We ran HISS on RuIr (P6̄m2, no. 187) and found that its average DOS within approximately ±0.2 eV of the Fermi level is 0.628 states/eV per atom and its avg. Fermi velocity v_F is 7.439 10⁵ m/s.